Computed values

Compound  Symmetry  Method  Theoretical E_gap [eV]
Al2SbBi  No. 160  PBEsol+D3  0.5